gaseous GeH(NH2), name: amidohydridogermanium / ωB97X-D3(BJ) / centre-to-ligand Ge–H distance: 1.595 Å / Ge–N distance: 1.814 Å / bond angle ∠(H–Ge–N): 93 degrees
third transition state in the aqueous cleavage of the Ge-H bond of Ge(GeH3)2(OH)-H (a cluster model of germanium) by OH⁻, 3 further explicit waters, etchant at 1 mol/L, associative path; at this point: H transfer / B3LYP-D4/C-PCM / internuclear distance of the scissile Ge–H bond to the leaving group: 3.379 Å / magnitude of the imaginary wavenumber: 1208 cm⁻¹
the transition state in the aqueous cleavage of the Ge-H bond of GeH(GeH3)2-H (a cluster model of germanium) by HF with HCl, 3 further explicit waters, etchant at 1 mol/L, its parts already together, direct path with no adduct; at this point: Ge-F forms, Ge-H breaks and 3 H transfers / B3LYP-D4/C-PCM / internuclear distance of the scissile Ge–H bond to the leaving group: 1.779 Å / magnitude of the imaginary wavenumber: 417 cm⁻¹ / Ge-F distance (forming bond): 2.328 Å / ∠(forming bond, bond to LG): 173 degrees
the transition state in the aqueous cleavage of the Ge-H bond of Ge(GeH3)3-H (a cluster model of germanium) by HF2⁻, 3 further explicit waters, etchant at 1 mol/L, direct path with no adduct; at this point: Ge-F forms, Ge-H breaks and H transfer / B3LYP-D4/C-PCM / internuclear distance of the scissile Ge–H bond to the leaving group: 1.960 Å / magnitude of the imaginary wavenumber: 484 cm⁻¹ / Ge-F distance (forming bond): 2.014 Å / ∠(forming bond, bond to LG): 177 degrees
transition state in the aqueous cleavage of the Ge-H bond of GeH(GeH3)2-H (a cluster model of germanium) by F⁻, 3 further explicit waters, etchant at 1 mol/L, direct path with no adduct; at this point: Ge-F forms, Ge-H breaks and H transfer / B3LYP-D4/C-PCM / internuclear distance of the scissile Ge–H bond to the leaving group: 2.101 Å / magnitude of the imaginary wavenumber: 565 cm⁻¹ / Ge-F distance (forming bond): 1.903 Å / ∠(forming bond, bond to LG): 177 degrees
gaseous GeHMe⁺, doublet, cation of: hydrido(methyl)germanium / ωB97X-D3(BJ) / centre-to-ligand Ge–H distance: 1.550 Å / Ge–C distance: 1.924 Å / bond angle ∠(C–Ge–H): 119 degrees
third transition state in the aqueous cleavage of the Ge-H bond of GeH(GeH3)(OH)-H (a cluster model of germanium) by F⁻, 3 further explicit waters, etchant at 1 mol/L, associative path; at this point: H transfer / B3LYP-D4/C-PCM / internuclear distance of the scissile Ge–H bond to the leaving group: 3.388 Å / magnitude of the imaginary wavenumber: 1028 cm⁻¹
the first intermediate in the aqueous cleavage of the Ge-H bond of GeH(SiH3)F-H (a cluster model of SiGe) by OH⁻, 3 further explicit waters, etchant at 1 mol/L, associative path; at this point: adduct / B3LYP-D4/C-PCM / internuclear distance of the scissile Ge–H bond to the leaving group: 1.538 Å / new Ge–O bond length: 1.949 Å / angle between the newly bound group and the leaving group at the reaction center: 96 degrees